crystal & symmetry & case & theory & surface energy [J/m²] \\
\hline
Ag2GeS2Se & Cmc21 & (110) surface, 6.0 Å film & PET-OMat-S (machine-learned potential) & 0.22 \\
magnesium boron nitride & P4/mmm & (110) surface, 4.4 Å film & PET-MAD-S 1.6 (machine-learned potential) & 0.86 \\